polar orthorhombic (Pca21) HfO2 with Ba on 6.25% of the cation sites and W on 6.25% of the cation sites (stress-free, one quasi-random Hf28Ba2W2O64 cell, uniform polarization reversal with the polar and spacer layers swapping roles) was studied in r2SCAN (remark: not checked against measurements), where its energy of the reversed state relative to the start, with the dopants left in place equals -9.4 meV per formula unit and its spontaneous polarization (half the charge switched along c) equals 45.4 μC/cm². Within PBEsol, polar o-Hf0.75Zr0.25O2 with 3.12% of the cations replaced by Si (stress-free, one quasi-random Hf23Zr8SiO64 cell, uniform polarization reversal with the polar and spacer layers swapping roles) (remark: not checked against measurements) is found to have an energy of the reversed state relative to the start, with the dopants left in place of -1.1 meV per formula unit and a spontaneous polarization (half the charge switched along c) of 49.4 μC/cm². Within r²SCAN+rVV10, Y- and Ta-codoped o-Hf0.5Zr0.5O2 (Pca2₁), Y at 6.25% and Ta at 6.25% of the cation sublattice ((001) film at +2% biaxial strain, one quasi-random Hf14Zr14Y2Ta2O64 cell, uniform polarization reversal through the tetragonal structure) (remark: not checked against measurements; the tetragonal structure is no minimum here, so the path may pass by others) is found to have an energy of the reversed state relative to the start, with the dopants left in place of -4.4 meV per formula unit and a spontaneous polarization (half the charge switched along c) of 44.7 μC/cm².